{"compound": "4H-SiC", "space_group": "P63mc", "system": "Zn on Si's site, on the hexagonal site of Si, net spin 2 μB at charge 0 and 1 μB at charge -1, in a metastable form at charge 0 and -1", "method": "HSE06", "remark": "the spin is unsure", "configuration-coordinate difference ΔQ between the q = 0 and q = -1 equilibrium geometries [amu^½ Å]": 0.93, "largest atomic displacement between the 0 and -1 charge states [Å]": 0.08}